Simulation summary

1. LuRu2 in Fd-3m: DFT (PBEsol) lowest zone-center optical phonon frequency (negative if imaginary) 46.07 cm-1
2. ordered InSb0.75P0.25 in Cm, uniaxial [001] strain of +2%: DFT (PBEsol) lowest zone-center optical phonon frequency (negative if imaginary) 26.79 cm-1